pair of neutral Rb and Hg atoms in vacuum, head-on impact, CM-frame energies, lowest electronic state obtained by scalar-relativistic CCSD(T) (remark: not checked against measurements) → distance of closest approach (at 1000 eV) 0.719 Å, distance of closest approach (at 3000 eV) 0.523 Å
pair of neutral Ni and Ge atoms in vacuum, head-on impact, CM-frame energies, lowest electronic state obtained by scalar-relativistic CCSD(T) (remark: not checked against measurements) → distance of closest approach (at 1 eV) 1.628 Å, distance of closest approach (at 3 eV) 1.557 Å, distance of closest approach (at 10 eV) 1.411 Å, distance of closest approach (at 30 eV) 1.223 Å, distance of closest approach (at 300 eV) 0.779 Å
an isolated pair of neutral K and W atoms, lowest electronic state found, head-on collision, by centre-of-mass energy by scalar-relativistic CCSD(T) (remark: not checked against measurements) → distance of closest approach (at 300 eV) 0.841 Å, distance of closest approach (at 1000 eV) 0.606 Å
an isolated pair of neutral Ar and Mo atoms, lowest electronic state found, head-on collision, by centre-of-mass energy by scalar-relativistic r²SCAN (remark: not checked against measurements) → distance of closest approach (at 1 eV) 2.341 Å, distance of closest approach (at 3 eV) 2.021 Å, distance of closest approach (at 10 eV) 1.660 Å, distance of closest approach (at 30 eV) 1.363 Å, distance of closest approach (at 100 eV) 1.052 Å, distance of closest approach (at 300 eV) 0.807 Å
an isolated pair of neutral Fe and Rb atoms, lowest electronic state found, head-on collision, by centre-of-mass energy by scalar-relativistic r²SCAN (remark: not checked against measurements) → distance of closest approach (at 1000 eV) 0.578 Å, distance of closest approach (at 3000 eV) 0.3998 Å
pair of neutral Ar and Xe atoms in vacuum, head-on impact, CM-frame energies, lowest electronic state obtained by scalar-relativistic LDA (remark: the same calculation in r2SCAN missed its lab check on noble gases' repulsion below 80 eV) → distance of closest approach (at 1 eV) 2.619 Å, distance of closest approach (at 3 eV) 2.308 Å, distance of closest approach (at 10 eV) 1.923 Å, distance of closest approach (at 30 eV) 1.544 Å, distance of closest approach (at 100 eV) 1.177 Å, distance of closest approach (at 300 eV) 0.868 Å
pair of neutral Sc and Pb atoms in vacuum, head-on impact, CM-frame energies, lowest electronic state obtained by scalar-relativistic PBE0 (remark: not checked against measurements) → distance of closest approach (at 300 eV) 0.894 Å, distance of closest approach (at 1000 eV) 0.649 Å, distance of closest approach (at 3000 eV) 0.4589 Å
pair of neutral H and Te atoms in vacuum, head-on impact, CM-frame energies, lowest electronic state obtained by scalar-relativistic CCSD(T) (remark: not checked against measurements) → distance of closest approach (at 1000 eV) 0.2062 Å, distance of closest approach (at 3000 eV) 0.1101 Å
pair of neutral Tc and Ir atoms in vacuum, head-on impact, CM-frame energies, lowest electronic state obtained by scalar-relativistic Hartree-Fock (remark: not checked against measurements; lacks spin-orbit coupling, which matters here) → distance of closest approach (at 3 eV) 1.988 Å, distance of closest approach (at 10 eV) 1.678 Å, distance of closest approach (at 30 eV) 1.424 Å, distance of closest approach (at 100 eV) 1.178 Å
an isolated pair of neutral Na and Tl atoms, lowest electronic state found, head-on collision, by centre-of-mass energy by scalar-relativistic Hartree-Fock (remark: not checked against measurements) → distance of closest approach (at 300 eV) 0.787 Å, distance of closest approach (at 1000 eV) 0.552 Å, distance of closest approach (at 3000 eV) 0.379 Å
an isolated pair of neutral Sr and In atoms, lowest electronic state found, head-on collision, by centre-of-mass energy by scalar-relativistic Hartree-Fock (remark: not checked against measurements) → distance of closest approach (at 1 eV) 2.608 Å, distance of closest approach (at 3 eV) 2.297 Å, distance of closest approach (at 10 eV) 1.908 Å, distance of closest approach (at 30 eV) 1.557 Å, distance of closest approach (at 100 eV) 1.208 Å, distance of closest approach (at 300 eV) 0.936 Å
pair of neutral Ca and Ti atoms in vacuum, head-on impact, CM-frame energies, lowest electronic state obtained by scalar-relativistic ωB97M-V (remark: not checked against measurements) → distance of closest approach (at 1 eV) 2.364 Å, distance of closest approach (at 3 eV) 1.881 Å, distance of closest approach (at 10 eV) 1.529 Å, distance of closest approach (at 30 eV) 1.248 Å, distance of closest approach (at 100 eV) 0.946 Å, distance of closest approach (at 300 eV) 0.712 Å